Simulation summary

1. tetragonal (P42/nmc) ZrO2 with Ge on 12.5% of the cation sites, with the dopants filling adjacent cation planes in turn, normal to the polar phase's b axis, stress-free, Zr28Ge4O64 cell: PBEsol (remark: the same calculation in r2SCAN+rVV10 missed its lab check; the monoclinic phase is strongly distorted) relative energy with respect to the monoclinic phase -1.7 meV per formula unit
2. P42/nmc tetragonal Hf₀.₅Zr₀.₅O₂ containing 37.5% tin on the metal sites, fully relaxed, single Sn₁₂Hf₁₀Zr₁₀O₆₄ SQS: PBEsol (remark: the same calculation in r2SCAN+rVV10 missed its lab check; the monoclinic phase is strongly distorted) relative energy with respect to the monoclinic phase 56.8 meV per formula unit
3. HfO₂ in the orthorhombic Pbcn structure with 37.5% Ti substitution on the cation sublattice, fully relaxed, single Hf₂₀Ti₁₂O₆₄ SQS: PBEsol (remark: not checked against measurements) relative energy with respect to the monoclinic phase 51.0 meV per formula unit
4. antipolar orthorhombic Pbca ZrO₂ with a germanium cation fraction of 18.8%, fully relaxed, single Zr₂₆Ge₆O₆₄ SQS: r2SCAN+rVV10 (remark: not checked against measurements; the monoclinic phase is strongly distorted) relative energy with respect to the monoclinic phase 86.1 meV per formula unit